Compound  System  Method  Remark  Effective phonon energy ħΩ in charge state +1, along the +1/0 configuration coordinate [meV]  Franck–Condon shift dFC in charge state 0, from the geometry of charge state +1 [eV]  Huang–Rhys factor S for relaxation in charge state 0 from the geometry of charge state +1  Effective phonon energy ħΩ in charge state 0, along the +1/0 configuration coordinate [meV]  Emission linewidth at 0 K for electron capture by the +1 charge state [eV]
gallium nitride  P atom occupying a N lattice site complexed with a Sc atom occupying a Ga lattice site, net spin 1 μB at charge +1 and 0 μB at charge 0  HSE06 hybrid DFT  the pair isn't bound at some charges; such values missed their lab check  33  0.56  12  39  0.41
monoclinic hafnium oxide  Hf vacancy defect complexed with an interstitial H atom, net spin 0 μB at charge +1 and 1 μB at charge 0, in a metastable form at charge +1  HISS  may be a broken-symmetry spin state; such values missed their lab check  26  1.39  43  28  0.53